{"compound": "AcBrClF", "space_group": "R3m, rhombohedral", "method": "r2SCAN+rVV10", "conduction-band density-of-states effective mass [m₀]": 0.83, "300 K effective density of conduction-band states NC [per cm³]": 1.9e+19, "splitting between the lowest and second-lowest conduction bands [eV]": 1.45, "valence-band hole effective mass [m₀]": 1.3, "mdh* [m₀]": 1.6, "NV (300 K) [per cm³]": 4.8e+19}
{"compound": "calcium magnesium molybdenum nitride (CaMg2MoN4)", "space_group": "Pmn2_1, orthorhombic", "method": "r2SCAN", "Eg (r2SCAN, no SOC) [eV]": 3.34}